Calculated properties

formula, theory, density of states N(E) averaged over approximately EF ± 0.2 eV [states/eV per atom], avg. Fermi velocity vF [10⁵ m/s]
hexagonal close-packed Li, vdW-DF2, 0.487, 7.585